Calculated properties

Task: estimate the r²SCAN+rVV10 result for a w-AlN(0001) capacitor (W(110) electrodes, shorted, V = 0) (8 cation planes thick, bcc W strained to fit the film, abrupt single-domain model, polarized from bottom to top, with one N vacancy in the layer of cation plane 2 from the bottom, one per 42 Å², neutral cell) (remark: not checked against measurements).
Answer: defect formation energy of the vacancy (chemical potential from N<sub>2</sub> at 0 K, no correction applied) 5.21 eV, number of electrons donated by the defect to the bottom electrode's own atoms (Bader analysis) 0.53 and defect-to-top-electrode electron transfer (Bader, electrode atoms only) 0.01